First-principles data

(10$\bar{1}$0)-cut slab of B4 (wurtzite, P63mc) ZnO with 6 cationic layers and vacuum on both sides, 2×1 cell, bare, doped with 1 In for Zn and 1 N for O per 34 Å² cell, dopants in the second cation layer by r2SCAN+rVV10 (remark: not checked against measurements) => average bond-vector distortion on doping, cation layer 1 counted from the dopant side 0.07 angstrom, average bond-vector distortion on doping, cation layer 2 counted from the dopant side 0.10 angstrom, average bond-vector distortion on doping, cation layer 3 counted from the dopant side 0.06 angstrom, average bond-vector distortion on doping, cation layer 4 counted from the dopant side 0.01 angstrom, average bond-vector distortion on doping, cation layer 5 counted from the dopant side 0.01 angstrom, average bond-vector distortion on doping, cation layer 6 counted from the dopant side 0.00 angstrom
a free-standing (101) film of 6 cation layers cut from tetragonal (P42/nmc) ZrO2, indexed on a 3.6 × 3.6 × 5.2 Å cell, bare, doped with 2 La for Zr and 1 O vacancy per 45 Å² cell, dopants in the middle layers by r2SCAN+rVV10 (remark: not checked against measurements; the doped film is only metastable) => mean change on doping in the bond vectors of cation layer 1, counted from the surface, mean of both faces 0.21 angstrom, mean change on doping in the bond vectors of cation layer 2, counted from the surface, mean of both faces 0.29 angstrom, mean change on doping in the bond vectors of cation layer 3, counted from the surface, mean of both faces 0.26 angstrom
unsupported (111) nanosheet comprising 6 cationic layers of orthorhombic Pca21-ZrO$_2$, polar axis c, with 1 × (OH⁻ added on the positive face and H⁺ added on the negative face), doped with 1 Al for Zr and 1 interstitial H per 46 Å² cell, dopants in the outermost cation layer at the polarization's negative face by r2SCAN+rVV10 (remark: not checked against measurements; includes a lasting rearrangement of the host) => mean bond-vector displacement upon doping in cation plane 1, counted from the positive polarization face 0.00 angstrom, mean bond-vector displacement upon doping in cation plane 2, counted from the positive polarization face 0.00 angstrom, mean bond-vector displacement upon doping in cation plane 3, counted from the positive polarization face 0.01 angstrom, mean bond-vector displacement upon doping in cation plane 4, counted from the positive polarization face 0.02 angstrom, mean bond-vector displacement upon doping in cation plane 5, counted from the positive polarization face 0.13 angstrom, mean bond-vector displacement upon doping in cation plane 6, counted from the positive polarization face 0.76 angstrom
unsupported (001) nanosheet comprising 6 cationic layers of orthorhombic Pca21-ZrO$_2$, polar axis c, 1×2 cell, with 2 × (OH⁻ added on the positive face and H⁺ added on the negative face), doped with 1 N for O and 1 F for O per 53 Å² cell, dopants in the outermost cation layer at the polarization's negative face by r2SCAN+rVV10 (remark: not checked against measurements) => mean bond-vector displacement upon doping in cation plane 1, counted from the positive polarization face 0.00 angstrom, mean bond-vector displacement upon doping in cation plane 2, counted from the positive polarization face 0.00 angstrom, mean bond-vector displacement upon doping in cation plane 3, counted from the positive polarization face 0.01 angstrom, mean bond-vector displacement upon doping in cation plane 4, counted from the positive polarization face 0.02 angstrom, mean bond-vector displacement upon doping in cation plane 5, counted from the positive polarization face 0.06 angstrom, mean bond-vector displacement upon doping in cation plane 6, counted from the positive polarization face 0.20 angstrom
free-standing (001) slab of antipolar orthorhombic (Pbca) Hf$_{0.5}$Zr$_{0.5}$O$_2$ with 6 cation layers, indexed on a 10.0 × 5.2 × 5.1 Å cell, Hf and Zr in alternate planes, bare, doped with 1 Si for Hf per 53 Å² cell, dopants in the second cation layer by r2SCAN+rVV10 (remark: not checked against measurements) => average bond-vector distortion on doping, cation layer 1 counted from the dopant side 0.57 angstrom, average bond-vector distortion on doping, cation layer 2 counted from the dopant side 0.46 angstrom, average bond-vector distortion on doping, cation layer 3 counted from the dopant side 0.09 angstrom, average bond-vector distortion on doping, cation layer 4 counted from the dopant side 0.02 angstrom, average bond-vector distortion on doping, cation layer 5 counted from the dopant side 0.01 angstrom, average bond-vector distortion on doping, cation layer 6 counted from the dopant side 0.00 angstrom